Simulation summary

Task: estimate the DFT-HSE06 result for Pd$_{4}$SnSb [P4mm] (remark: doubtful: the cell is unstable against strain in DFT).
Answer: elastic stiffness constant C$_{11}$ 135.7 GPa, elastic stiffness constant C$_{12}$ 141.1 GPa, elastic stiffness constant C$_{13}$ 113.8 GPa, elastic stiffness constant C$_{33}$ 223.1 GPa and elastic stiffness constant C$_{44}$ -123.2 GPa

Q: What does PET-OMat-S (machine-learned potential) give for Cs$_{4}$Hg$_{4}$Tl$_{4}$BiSb$_{3}$ [R3m]?
A: The elastic stiffness constant C$_{11}$ is 22.29 GPa, the elastic stiffness constant C$_{12}$ is 24.64 GPa, the elastic stiffness constant C$_{13}$ is 8.10 GPa, the elastic stiffness constant C$_{33}$ is 14.52 GPa and the elastic stiffness constant C$_{44}$ is 4.76 GPa.

Task: estimate the DFT-r2SCAN result for TaPt [Pm-3m] (remark: doubtful: the cell is unstable against strain in DFT).
Answer: elastic stiffness constant C$_{11}$ 120.8 GPa, elastic stiffness constant C$_{12}$ 314.9 GPa and elastic stiffness constant C$_{44}$ 14.11 GPa

Task: estimate the PET-OMat-S (machine-learned potential) result for ZrRhAs [P4/nmm].
Answer: elastic stiffness constant C$_{11}$ 109.8 GPa, elastic stiffness constant C$_{12}$ 148.9 GPa, elastic stiffness constant C$_{13}$ 80.05 GPa, elastic stiffness constant C$_{33}$ 175.3 GPa and elastic stiffness constant C$_{44}$ 16.53 GPa

Q: What does PET-OMAD-S (machine-learned potential) give for Zn$_{4}$GeSb$_{3}$ [Pm-3m] (fixed Au$_{4}$GeSb$_{3}$ cell)?
A: The elastic stiffness constant C$_{11}$ is 112.2 GPa, the elastic stiffness constant C$_{12}$ is 19.52 GPa and the elastic stiffness constant C$_{44}$ is -3.91 GPa.

Task: estimate the DFT-PBEsol result for Nb$_{4}$PbC$_{2}$ [R-3m] (remark: doubtful: the cell is unstable against strain in DFT).
Answer: elastic stiffness constant C$_{11}$ 280.1 GPa, elastic stiffness constant C$_{12}$ 160.4 GPa, elastic stiffness constant C$_{13}$ 117.5 GPa, elastic stiffness constant C$_{33}$ 264.8 GPa and elastic stiffness constant C$_{44}$ -123.5 GPa

Q: What does PET-OMat-S (machine-learned potential) give for AlIrNiGa [F-43m]?
A: The elastic stiffness constant C$_{11}$ is 170.0 GPa, the elastic stiffness constant C$_{12}$ is 187.7 GPa and the elastic stiffness constant C$_{44}$ is 85.81 GPa.

Q: What does DFT-PBEsol give for CoPt$_{2}$In$_{3}$ [P-3m1] (remark: doubtful: the cell is unstable against strain in DFT)?
A: The elastic stiffness constant C$_{11}$ is 197.7 GPa, the elastic stiffness constant C$_{12}$ is 130.8 GPa, the elastic stiffness constant C$_{13}$ is 99.90 GPa, the elastic stiffness constant C$_{33}$ is 190.6 GPa and the elastic stiffness constant C$_{44}$ is 3.79 GPa.

Q: What does HISS+SOC give for ScAsS$_{4}$ [I-4] (remark: doubtful: the cell is unstable against strain in DFT)?
A: The elastic stiffness constant C$_{11}$ is 23.62 GPa, the elastic stiffness constant C$_{12}$ is 9.31 GPa, the elastic stiffness constant C$_{13}$ is 9.85 GPa, the elastic stiffness constant C$_{33}$ is 12.85 GPa and the elastic stiffness constant C$_{44}$ is 8.59 GPa.

Task: estimate the DFT-PBEsol result for Ba2ZnB2O6 [R-3m] (remark: doubtful: the cell is unstable against strain in DFT).
Answer: elastic stiffness constant C$_{11}$ 210.0 GPa, elastic stiffness constant C$_{12}$ 146.8 GPa, elastic stiffness constant C$_{13}$ 54.46 GPa, elastic stiffness constant C$_{33}$ 107.7 GPa and elastic stiffness constant C$_{44}$ -3.97 GPa

Q: What does SevenNet-l3i5 (machine-learned potential) give for NbAlCo [P6$_{3}$/mmc] (fixed NbRuCo cell)?
A: The elastic stiffness constant C$_{11}$ is 67.17 GPa, the elastic stiffness constant C$_{12}$ is 535.4 GPa, the elastic stiffness constant C$_{13}$ is 171.3 GPa, the elastic stiffness constant C$_{33}$ is 359.1 GPa and the elastic stiffness constant C$_{44}$ is 38.42 GPa.

Q: What does DFT-PBEsol give for AgBr$_{3}$ [R-3m]?
A: The elastic stiffness constant C$_{11}$ is 28.32 GPa, the elastic stiffness constant C$_{12}$ is 18.79 GPa, the elastic stiffness constant C$_{13}$ is 32.99 GPa, the elastic stiffness constant C$_{33}$ is 108.7 GPa and the elastic stiffness constant C$_{44}$ is -2.22 GPa.